Computed values

Mn1 Pt4 (space group I4/m) by SevenNet-l3i5 (machine-learned potential) (remark: not the ground state) => formation enthalpy -0.3 eV atom⁻¹
Au2 Ca1 Mg1 Si1 (space group I4̄m2) by MACE-MPA-0 (machine-learned potential) => formation enthalpy -0.5 eV atom⁻¹
Al4 La1 Ni2 Sc1 (space group Amm2) by WC (remark: doubtful: it includes the strain energy of another functional's geometry) => formation enthalpy -0.6 eV atom⁻¹
ordered Ba₀.₅Sr₀.₅WO₄ (space group I4̄m2) by WC => formation enthalpy -2.7 eV atom⁻¹
Cu2 La1 Si1 (space group R3̄m) by HSE06 => formation enthalpy -0.4 eV atom⁻¹
Ir3 Mn1 (space group P2/m) by LDA (remark: doubtful: it includes the strain energy of another functional's geometry) => formation enthalpy 0.0 eV atom⁻¹
MgGeAs2O8 (space group C2/m) by RPA@r2SCAN => formation enthalpy -1.8 eV atom⁻¹
kesterite Cu₂CdGeS₄ by PBEsol+D3 => formation enthalpy -0.5 eV atom⁻¹
BaPtZn2Si (space group I4mm) by SCAN (remark: doubtful: it includes the strain energy of another functional's geometry) => formation enthalpy -0.5 eV atom⁻¹
HfN (space group P63/mmc) by PBEsol => formation enthalpy -1.8 eV atom⁻¹ [measured: HfN (cubic, Fm-3m): formation enthalpy = -88.24 kcal/mol, or -1.913 eV/atom]
ordered Hf₀.₅Zr₀.₅RhSb (space group R3m) by LDA => formation enthalpy -1.0 eV atom⁻¹
Mn1 Sn4 (space group Fmmm) by HSE06 => formation enthalpy 0.1 eV atom⁻¹
Mo1 Nb4 Ta2 W5 (space group I4/mmm) by PET-OMAD-S (machine-learned potential) => formation enthalpy -0.1 eV atom⁻¹
Al1 Mg1 Pd2 (space group Fm3̄m) by WC => formation enthalpy -0.8 eV atom⁻¹
Al1 Ba1 Si2 Zn1 (space group I4̄m2) by LDA (remark: doubtful: it includes the strain energy of another functional's geometry) => formation enthalpy -0.3 eV atom⁻¹
Ge1 K1 P1 (space group R3m) by WC (remark: doubtful: it includes the strain energy of another functional's geometry) => formation enthalpy -0.3 eV atom⁻¹
Al3 Ni2 Ti1 (space group P4/mmm) by MS-PBEl => formation enthalpy -0.6 eV atom⁻¹
Hf1 N4 V1 Zr2 (space group P3m1) by r2SCAN+SOC => formation enthalpy -1.6 eV atom⁻¹
Au1 Cs3 S1 Se1 (space group R3c) by r2SCAN+D3(BJ) => formation enthalpy -1.2 eV atom⁻¹
ordered Mg₀.₄Cd₀.₆Se (space group Cm) by PET-OMat-S (machine-learned potential) => formation enthalpy -0.9 eV atom⁻¹
O12 Sc6 Te1 (space group R3̄) by MACE-MPA-0 (machine-learned potential) => formation enthalpy -3.2 eV atom⁻¹
C3 Cr1 Ti1 W1 (space group P3m1) by PBEsol => formation enthalpy -0.3 eV atom⁻¹
ordered Mg₀.₁₂₅Zn₀.₈₇₅S₀.₈₇₅Se₀.₁₂₅ (space group P3m1) by PBEsol => formation enthalpy -0.9 eV atom⁻¹
RuAsTe (space group P21/c) by r2SCAN+D3(BJ)+SOC => formation enthalpy -0.5 eV atom⁻¹
Al4 Cd1 Ru3 (space group Pmmm) by WC (remark: doubtful: it includes the strain energy of another functional's geometry) => formation enthalpy -0.5 eV atom⁻¹
Pd2 V3 (space group I4/mmm) by r2SCAN+SOC => formation enthalpy -0.2 eV atom⁻¹
Hf1 O1 V2 (space group Cmmm) by SOGGA (remark: doubtful: it includes the strain energy of another functional's geometry) => formation enthalpy -1.1 eV atom⁻¹
Ba1 O1 (space group P6₃/mmc), wurtzite starting geometry by RPA@r2SCAN => formation enthalpy -2.7 eV atom⁻¹ [measured: Ba1 O1 (NaCl type, Fm-3m): formation enthalpy = -553.5 kJ/mol (298 K)]
Ni2 Ti1 W1 Zn2 (space group P3̄m1) by MS0 => formation enthalpy -0.1 eV atom⁻¹
Al2 Bi1 Ga2 P2 Sb1 (space group Pmm2) by HSE06 => formation enthalpy -0.3 eV atom⁻¹
K1 S2 Sc1 (space group P3̄m1) by SCAN => formation enthalpy -2.1 eV atom⁻¹
Cl2 Co1 O2 Sr2 (space group I4/mmm) by BLYP => formation enthalpy -2.3 eV atom⁻¹